Within PET-MAD-S 1.6 (machine-learned potential), Pb3CdS4 [R-3m] (remark: without LO-TO splitting) is found to have a highest zone-center phonon of 248 cm⁻¹. ZrCr2Mn [F-43m] was studied in r2SCAN meta-GGA (remark: without LO-TO splitting), where its highest zone-center phonon equals 271 cm⁻¹. GeSn6C [P3m1] (+2.4% biaxial strain in the (0001) plane, other dimensions held) was studied in PET-MAD-S 1.6 (machine-learned potential), where its energy relative to the unstrained cell equals 9.833 meV/atom and its mean in-plane stress, positive in tension equals 2.197 GPa. Within optB88-vdW, AuRhO2 [R-3m] is found to have a shear modulus (Hill average) of 47.98 GPa, a Young's modulus (Hill average) of 131.9 GPa, an elastic constant C11 of 242.9 GPa, an elastic constant C12 of 113.2 GPa and an elastic constant C13 of 139.3 GPa. Within AM05, WPt3In2 [P4/mmm] (on the lattice of WNi3In2) is found to have a density of states within about 0.2 eV of the Fermi level of 0.528 states/eV per atom. YScAl2N4 [C2/m] was studied in DFT (PBEsol), where its transverse speed of sound in a polycrystal equals 4.896 km/s and its elastic Debye temperature equals 738.4 K. Within SevenNet-l3i5 (machine-learned potential), Hf3Ru2Cu [P4/mmm] is found to have a formation energy of -0.58 eV per atom. Within HSE06 hybrid DFT, NaAsSe3 [C2/m] is found to have a formation energy of -0.41 eV per atom.